DFT results

1. ZnPd3Mg2 (space group No. 123): r2SCAN DOS near EF (about ±0.2 eV) 0.292 states/eV per atom, direction-averaged ωp 6.744 eV, bare in-plane plasma frequency ωp,ab 6.189 eV, intraband plasma energy for polarisation parallel to the c axis 7.735 eV, ρ × λ (directional average) 12.10 10⁻¹⁶ Ω m², basal-plane ρλ 13.68 10⁻¹⁶ Ω m²
2. CoNiCuSn2 (space group P3m1), on the lattice of CoNiCuAl2: OFR2 DOS near EF (about ±0.2 eV) 0.432 states/eV per atom
3. InMo3 (space group No. 123): vdW-DF3-opt1 DOS near EF (about ±0.2 eV) 0.664 states/eV per atom, average band velocity magnitude at EF 3.294 10⁵ m/s
4. AlB3P2Sb2 (space group No. 35), at a pressure of 3 GPa: LDA DOS near EF (about ±0.2 eV) 0.036 states/eV per atom
5. CaAlF6 (space group Fm-3m), +1.5% uniaxial strain along [111]: HSE06 DOS near EF (about ±0.2 eV) 1.219 states/eV per atom, energy relative to the unstrained structure 0.277 meV/atom, uniaxial stress (+ tensile, − compressive) 0.339 GPa
6. BaSi2 (space group No. 191): rSCAN DOS near EF (about ±0.2 eV) 0.593 states/eV per atom, average band velocity magnitude at EF 5.891 10⁵ m/s
7. PdLa2Mg2 (space group No. 139), biaxial ε∥ = +3%, (001) plane: PBEsol (remark: doubtful) DOS near EF (about ±0.2 eV) 0.895 states/eV per atom
8. Zr3As (space group No. 223): HISS DOS near EF (about ±0.2 eV) 1.009 states/eV per atom, Voigt–Reuss–Hill shear modulus 36.93 GPa, Young's modulus (Voigt–Reuss–Hill average) 99.88 GPa, elastic stiffness constant C11 221.3 GPa, elastic stiffness constant C12 58.29 GPa, elastic stiffness constant C44 20.34 GPa
9. Ni4W (space group No. 87): r2SCAN DOS near EF (about ±0.2 eV) 0.875 states/eV per atom, direction-averaged ωp 3.286 eV, bare in-plane plasma frequency ωp,ab 2.877 eV, intraband plasma energy for polarisation parallel to the c axis 3.981 eV, ρ × λ (directional average) 12.14 10⁻¹⁶ Ω m², basal-plane ρλ 15.16 10⁻¹⁶ Ω m²
10. Sn2AsTe (space group No. 166): SCAN+rVV10 DOS near EF (about ±0.2 eV) 0.546 states/eV per atom
11. In3CuLa4 (space group No. 25), under uniaxial strain of +0.5% in the [010] direction: HISS+SOC DOS near EF (about ±0.2 eV) 0.667 states/eV per atom
12. orthorhombic WP, +2% biaxial strain in (010), no Poisson relaxation: HSE06 DOS near EF (about ±0.2 eV) 0.301 states/eV per atom, energy relative to the unstrained structure 22.71 meV/atom, mean in-plane stress σ∥ (positive = tensile) 11.89 GPa
13. InAl3N3Sb (space group P3m1): LDA (VWN) DOS near EF (about ±0.2 eV) 0.137 states/eV per atom
14. Zn3PdRh2 (space group No. 123), biaxial ε∥ = +0.5%, (100) plane: PBEsol DOS near EF (about ±0.2 eV) 0.421 states/eV per atom, energy relative to the unstrained structure 0.430 meV/atom, mean in-plane stress σ∥ (positive = tensile) 1.016 GPa
15. delafossite ScCuO2 (space group No. 166): AM05+U DOS near EF (about ±0.2 eV) 0.837 states/eV per atom, average band velocity magnitude at EF 1.982 10⁵ m/s, near-EF spin polarization -38.77 %, largest local spin magnetic moment μ_spin 0.632 μB
16. Au3Ta (space group No. 194): LAK DOS near EF (about ±0.2 eV) 0.755 states/eV per atom
17. Nb3CrC4 (space group Pm-3m): LAK DOS near EF (about ±0.2 eV) 0.284 states/eV per atom, near-EF spin polarization -1.17 %, largest local spin magnetic moment μ_spin 2.522 μB
18. InCuSc2 (space group No. 123), at a pressure of 1 GPa: revTPSS DOS near EF (about ±0.2 eV) 0.794 states/eV per atom, average band velocity magnitude at EF 3.106 10⁵ m/s
19. Zr3MgN (space group No. 47), biaxial ε∥ = -2.4%, (100) plane: HSE06 DOS near EF (about ±0.2 eV) 0.351 states/eV per atom, energy relative to the unstrained structure 18.00 meV/atom, mean in-plane stress σ∥ (positive = tensile) -6.647 GPa
20. Li2Ta3 (space group No. 139), at the lattice parameters of Ta3Cu2: HISS DOS near EF (about ±0.2 eV) 0.445 states/eV per atom
21. AlOsMn (space group No. 129), ε = +2% along [100], all other strain components zero: HLE17 DOS near EF (about ±0.2 eV) 1.008 states/eV per atom
22. In2ZrY (space group No. 225): AM05 DOS near EF (about ±0.2 eV) 1.245 states/eV per atom, average band velocity magnitude at EF 2.849 10⁵ m/s
23. NiV (space group No. 221): BLYP DOS near EF (about ±0.2 eV) 1.591 states/eV per atom, average band velocity magnitude at EF 2.843 10⁵ m/s, near-EF spin polarization 16.14 %, largest local spin magnetic moment μ_spin 1.205 μB
24. Cr3N2 (space group R-3m): rVV10 DOS near EF (about ±0.2 eV) 0.795 states/eV per atom